DFT results

Pb8Te (I4/mmm), (001) facet, 7.5 Å thick film by HSEsol (remark: doubtful) → density of states within about 0.2 eV of the Fermi level 0.624 states/eV per atom
HfTiS2Se2 (P2/m), 2D sheet, 2-layer slab by LDA (VWN) → density of states within about 0.2 eV of the Fermi level 0.132 states/eV per atom
ScHfRhZn (P4mm), (110) facet, 6.9 Å thick film by DFT-PBEsol → density of states within about 0.2 eV of the Fermi level 0.844 states/eV per atom
LiNi2Si (Fm-3m) by mBEEF → density of states within about 0.2 eV of the Fermi level 0.574 states/eV per atom, mean Fermi velocity 5.104 10⁵ m/s
Ti4Mo3, (10-11) slab, ~11 Å thick ({433} of the parent cubic lattice), outermost Ti replaced by Hf by HSEsol → density of states within about 0.2 eV of the Fermi level 0.890 states/eV per atom
AuBi2Sb (R-3m) by HISS → density of states within about 0.2 eV of the Fermi level 0.409 states/eV per atom, mean Fermi velocity 13.52 10⁵ m/s
ScCuGe (P-62m), (10-10) facet, 11.1 Å thick film by HISS → density of states within about 0.2 eV of the Fermi level 0.152 states/eV per atom
MoRu2Co (P-6m2), (11-20) surface, 8.1 Å film by r2SCAN+rVV10 → density of states within about 0.2 eV of the Fermi level 0.849 states/eV per atom, spin polarisation near the Fermi level -20.51 %, largest spin moment on one atom 2.135 μB
IrRh8 (I4/mmm), (001) surface, 3.8 Å film by mTASK → density of states within about 0.2 eV of the Fermi level 1.967 states/eV per atom
PdAg2 (I4/mmm), (001) facet, 11.8 Å thick film by r2SCAN+SOC → density of states within about 0.2 eV of the Fermi level 0.352 states/eV per atom
BaCo2Ga5 (Immm), (100) facet, 6.1 Å thick film by r2SCAN+rVV10 → density of states within about 0.2 eV of the Fermi level 0.568 states/eV per atom
Y2ZrSb3 (I4/mmm), (100) facet, 8.5 Å thick film by DFT-PBEsol → density of states within about 0.2 eV of the Fermi level 0.538 states/eV per atom
MgPt2Al (P4/mmm), (110) facet, 6.1 Å thick film by DFT-r2SCAN → density of states within about 0.2 eV of the Fermi level 0.426 states/eV per atom
Y8Al (I4/mmm), (110) facet, 14.8 Å thick film by rMS-RPBEl → density of states within about 0.2 eV of the Fermi level 1.775 states/eV per atom
Nb2MnPd (P4/mmm) by TM → density of states within about 0.2 eV of the Fermi level 0.691 states/eV per atom, mean Fermi velocity 3.318 10⁵ m/s
Ti3Ni5 (P4/mmm) by DFT-r2SCAN → density of states within about 0.2 eV of the Fermi level 0.585 states/eV per atom
MoIr (P4/mmm) by DFT (LDA) → density of states within about 0.2 eV of the Fermi level 0.543 states/eV per atom, mean Fermi velocity 7.066 10⁵ m/s
Mn3IrSi (P213), (110) surface, 8.8 Å film by DFT-HSE06 → density of states within about 0.2 eV of the Fermi level 0.276 states/eV per atom, spin polarisation near the Fermi level 6.86 %, largest spin moment on one atom 4.001 μB
WNi3Zn2 (P4/mmm), (101) facet, 12.9 Å thick film by r2SCAN+rVV10 → density of states within about 0.2 eV of the Fermi level 0.554 states/eV per atom
Pb2HfRuO6 (I4/m) by DFT-r2SCAN → density of states within about 0.2 eV of the Fermi level 0.293 states/eV per atom, spin polarisation near the Fermi level -100 %, largest spin moment on one atom 1.236 μB
NiCuAl2 (R3m), (11-20) facet, 6.8 Å thick film by DFT-HSE06 → density of states within about 0.2 eV of the Fermi level 0.432 states/eV per atom
Ti4CuGa5 (P4/m), (101) facet, 13.1 Å thick film by DFT-PBEsol → density of states within about 0.2 eV of the Fermi level 0.761 states/eV per atom
In3Sb2 (P-3m1), (10-10) surface, 17.0 Å film by DFT-r2SCAN → density of states within about 0.2 eV of the Fermi level 0.204 states/eV per atom
TiFe2Rh (F-43m) by SCAN+rVV10 → density of states within about 0.2 eV of the Fermi level 0.429 states/eV per atom, mean Fermi velocity 2.952 10⁵ m/s, spin polarisation near the Fermi level 0.55 %, largest spin moment on one atom 3.122 μB
SrRhGa (P4/nmm), (100) facet, 8.7 Å thick film by DFT-r2SCAN (remark: doubtful) → density of states within about 0.2 eV of the Fermi level 0.462 states/eV per atom
SrNiCuSi (R3m), (11-20) facet, 10.1 Å thick film by DFT-HSE06 → density of states within about 0.2 eV of the Fermi level 0.470 states/eV per atom
tin arsenide (I4mm), (100) facet, 7.9 Å thick film by DFT-PBEsol → density of states within about 0.2 eV of the Fermi level 0.589 states/eV per atom
Y2Ni3B6 (Cmmm), (010) facet, 4.3 Å thick film by MS-PBEl → density of states within about 0.2 eV of the Fermi level 0.557 states/eV per atom
TaV2Ge6 (C222), (001) facet, 6.6 Å thick film by DFT-HSE06 → density of states within about 0.2 eV of the Fermi level 0.366 states/eV per atom, spin polarisation near the Fermi level -12.90 %, largest spin moment on one atom 2.268 μB
Ti2TaMo3, (110) slab, ca. 9 Å thick, outermost titanium exchanged for tungsten by DFT-r2SCAN → density of states within about 0.2 eV of the Fermi level 0.783 states/eV per atom
La6P5S (C2/m), (010) surface, 6.3 Å film by DFT-PBEsol → density of states within about 0.2 eV of the Fermi level 0.535 states/eV per atom
VIr3 (P63/mmc), (0001) surface, 4.3 Å film by DFT-r2SCAN → density of states within about 0.2 eV of the Fermi level 1.226 states/eV per atom